Simulation summary

Task: estimate the result of a mean-field microkinetic model on rev-vdW-DF2 (worse than guessing on published processes) for thermal ALD of Cu on Cu(111) from [Cu(Me-amd)]2, then O2 (doses: 10 Pa for 2 s then 100 Pa for 10 s, with 5 s purges, Me-amd: N,N'-dimethylacetamidinate) (remark: this model missed its lab check; the growth of metal is probably false, as such processes give oxides; the precursor already loosens a ligand as it lands; the model has no sink for the precursor's carbon, so any that stays limits growth; saturation is unsure, as dense layers rebuild the surface; unlimited, CVD-like growth from an endless supply of gas; not yet steady).
Answer: net GPC (Cu, 200 °C) 140 atoms/nm²